Computed values

Within BLYP, the (110) surface of MgLa3Y2 [P4/mmm] (10.3 Å film) (remark: doubtful: it includes the strain energy of another functional's geometry) is found to have a surface formation energy of 0.7 J m-2.

The (010) surface plane of ordered CdS$_{0.6}$Se$_{0.4}$ [No. 44] (film 10.5 angstroms in thickness) was studied in Stillinger-Weber (force field), where its surface formation energy equals 0.8 J m-2.